First-principles data

Ga4PAs2Sb (P3m1), Sn substituting for Sb (site 1 of 2), 1 in 6 by HSE => calculated HOMO-LUMO gap 0.000 eV
HfZrZn2 (P4/mmm), Na substituting for Zr, 1 in 8 by r2SCAN+D3(BJ)-ATM => calculated HOMO-LUMO gap 0.000 eV
SnGe$_{2}$Si$_{13}$ (P$\bar{4}$2m), neutral V$_{\mathrm{Si}}$ defect (site 2 of 4), 32-atom simulation cell by GGA-PBEsol => calculated HOMO-LUMO gap 0.000 eV
SrSc$_{2}$O$_{4}$ (Fd$\bar{3}$m), Cd$_{\mathrm{Sc}}$ defect, 1-in-8 replacement by r2SCAN+rVV10 (remark: doubtful) => calculated HOMO-LUMO gap 0.161 eV
hexagonal WSi$_{2}$ (P6$_{2}$22), Al$_{\mathrm{W}}$ defect, 1-in-9 replacement by HSE => calculated HOMO-LUMO gap 0.000 eV
H$_{2}$Ti$_{6}$O$_{13}$ (C2/m), neutral V$_{\mathrm{O}}$ defect (site 4 of 7), 42-atom simulation cell by SOGGA11-X => calculated HOMO-LUMO gap 3.397 eV, total spin moment m$_{s}$ of the cell 2 μ_B, max. atomic spin moment m$_{s}$ 0.823 μ_B
CdS (R3m), neutral H$_{\mathrm{i}}$ defect, 24-atom simulation cell by DD-r2SCANH => calculated HOMO-LUMO gap 0.000 eV
MgZr$_{3}$O (Pm$\bar{3}$m), N$_{\mathrm{O}}$ defect, 1-in-8 replacement by r²SCAN => calculated HOMO-LUMO gap 0.000 eV